DFT results

According to ωB97X-D3(BJ), gaseous MoO(OH)3Cl has a permanent dipole moment of 3.07 D.
At the rev-vdW-DF2 level, gaseous Dy(C5Me5)2(allyl) (from the I-4 polymorph, 4 formula units per primitive cell) shows a total dipole moment of 1.52 D and a mean distance between bonded dysprosium and carbon atoms of 2.642 angstrom.
According to rev-vdW-DF2, gaseous In(C8H18PS2)3 (C8H18PS2 has SMILES CC(C)CP(=S)([S-])CC(C)C) (from the crystal with space group R-3, 2 formula units per primitive cell) has a total dipole moment of 0.75 D, a minimum harmonic wave number of 21 cm⁻¹ and a mean distance between bonded indium and sulfur atoms of 2.650 angstrom.
According to ωB97X-D3(BJ), gaseous Pt(CH3)2F4 has a permanent dipole moment of 2.07 D.